DFT results

NaCaTlSn (space group F4̄3m, no. 216); r2SCAN shifted to the HSE06 gap (remark: The value of refractive_index_at_long_wavelengths lies beyond what a crystal can have, so it's doubtful); absorption coefficient at 589 nm from direct transitions 94 per μm; theoretical maximum power conversion efficiency of a 0.5 μm thick solar cell from direct absorption 7.4 %
Pb2Rh2O7 (space group Fd-3m); r2SCAN shifted to the HSE06 gap; absorption coefficient at 589 nm from direct transitions 110 per μm; theoretical maximum power conversion efficiency of a 0.5 μm thick solar cell from direct absorption 25.0 %
LiGaCr4S8 (space group F-43m); r2SCAN shifted to the HSE06 gap; absorption coefficient at 589 nm from direct transitions 0.00 per μm; theoretical maximum power conversion efficiency of a 0.5 μm thick solar cell from direct absorption 16.3 %
Fr₂CuAsCl₆ (space group Fm3̄m, no. 225); r2SCAN+rVV10 shifted to the HSE06 gap; absorption coefficient at 589 nm from direct transitions 0.00 per μm; theoretical maximum power conversion efficiency of a 0.5 μm thick solar cell from direct absorption 3.7 %
Sr3N2 (space group Ia-3); r2SCAN shifted to the HSE06 gap; absorption coefficient at 589 nm from direct transitions 3.2 per μm; theoretical maximum power conversion efficiency of a 0.5 μm thick solar cell from direct absorption 12.4 %
TiMnPtAl (space group F4̄3m, no. 216); r2SCAN shifted to the HSE06 gap; absorption coefficient at 589 nm from direct transitions 12 per μm; theoretical maximum power conversion efficiency of a 0.5 μm thick solar cell from direct absorption 15.9 %
Rb₂TiAt₆ (space group Fm3̄m, no. 225); r2SCAN+rVV10 shifted to the HSE06 gap; absorption coefficient at 589 nm from direct transitions 55 per μm; theoretical maximum power conversion efficiency of a 0.5 μm thick solar cell from direct absorption 29.4 %
Fr₂WBr₆ (space group Fm3̄m, no. 225); r2SCAN+U+rVV10 shifted to the HSE06 gap; absorption coefficient at 589 nm from direct transitions 4.2 per μm; theoretical maximum power conversion efficiency of a 0.5 μm thick solar cell from direct absorption 19.7 %
Ag₆MgBr₈ (space group Fm3̄m, no. 225); r2SCAN+rVV10 shifted to the HSE06 gap; absorption coefficient at 589 nm from direct transitions 0.00 per μm; theoretical maximum power conversion efficiency of a 0.5 μm thick solar cell from direct absorption 0.5 %
spinel MgSc₂Te₄; r2SCAN shifted to the HSE06 gap + spin-orbit coupling; absorption coefficient at 589 nm from direct transitions 10 per μm; theoretical maximum power conversion efficiency of a 0.5 μm thick solar cell from direct absorption 15.7 %
Cs2NaCuCl6 (space group Fm-3m); r2SCAN+rVV10 shifted to the HSE06 gap; absorption coefficient at 589 nm from direct transitions 43 per μm; theoretical maximum power conversion efficiency of a 0.5 μm thick solar cell from direct absorption 24.4 %
pyrite FeS₂; r2SCAN shifted to the HSE06 gap; absorption coefficient at 589 nm from direct transitions 0.00 per μm; theoretical maximum power conversion efficiency of a 0.5 μm thick solar cell from direct absorption 8.0 %
Ba₂ZnTeO₆ (space group Fm3̄m, no. 225); r2SCAN shifted to the HSE06 gap; absorption coefficient at 589 nm from direct transitions 0.00 per μm; theoretical maximum power conversion efficiency of a 0.5 μm thick solar cell from direct absorption 2.6 %
Rb₂NbCl₆ (space group Fm3̄m, no. 225); r2SCAN+rVV10 shifted to the HSE06 gap; absorption coefficient at 589 nm from direct transitions 0.00 per μm; theoretical maximum power conversion efficiency of a 0.5 μm thick solar cell from direct absorption 8.6 %
CeNH (space group F-43m); r2SCAN shifted to the HSE06 gap; absorption coefficient at 589 nm from direct transitions 0.00 per μm; theoretical maximum power conversion efficiency of a 0.5 μm thick solar cell from direct absorption 8.3 %
Na₈HfP₄ (space group Fd3̄m, no. 227); r2SCAN shifted to the HSE06 gap; absorption coefficient at 589 nm from direct transitions 0.00 per μm; theoretical maximum power conversion efficiency of a 0.5 μm thick solar cell from direct absorption 9.8 %
Cd₆NiO₈ (space group Fm3̄m, no. 225); r2SCAN+U shifted to the HSE06 gap; absorption coefficient at 589 nm from direct transitions 0.081 per μm; theoretical maximum power conversion efficiency of a 0.5 μm thick solar cell from direct absorption 10.1 %
half-Heusler TiIrSb; r2SCAN shifted to the HSE06 gap; absorption coefficient at 589 nm from direct transitions 0.00 per μm; theoretical maximum power conversion efficiency of a 0.5 μm thick solar cell from direct absorption 7.1 %
vacancy-ordered double perovskite Rb₂PdCl₆ (space group Fm3̄m, no. 225); r2SCAN+rVV10 shifted to the HSE06 gap; absorption coefficient at 589 nm from direct transitions 0.00 per μm; theoretical maximum power conversion efficiency of a 0.5 μm thick solar cell from direct absorption 6.2 %
Cs₂MnPdBr₆ (space group Fm3̄m, no. 225); r2SCAN+U+rVV10 shifted to the HSE06 gap; absorption coefficient at 589 nm from direct transitions 21 per μm; theoretical maximum power conversion efficiency of a 0.5 μm thick solar cell from direct absorption 13.1 %
pyrite-type MnSe₂ (space group Pa3̄, no. 205); r2SCAN shifted to the HSE06 gap; absorption coefficient at 589 nm from direct transitions 13 per μm; theoretical maximum power conversion efficiency of a 0.5 μm thick solar cell from direct absorption 21.1 %
Hg₃BeTe₄ (space group P4̄3m, no. 215); r2SCAN shifted to the HSE06 gap + spin-orbit coupling; absorption coefficient at 589 nm from direct transitions 17 per μm; theoretical maximum power conversion efficiency of a 0.5 μm thick solar cell from direct absorption 21.0 %
PdSi₆₄ (space group P4̄3m, no. 215); r2SCAN shifted to the HSE06 gap; absorption coefficient at 589 nm from direct transitions 1.2 per μm; theoretical maximum power conversion efficiency of a 0.5 μm thick solar cell from direct absorption 13.5 %
ZrCoBi (space group F-43m); r2SCAN shifted to the HSE06 gap; absorption coefficient at 589 nm from direct transitions 0.00 per μm; theoretical maximum power conversion efficiency of a 0.5 μm thick solar cell from direct absorption 8.4 %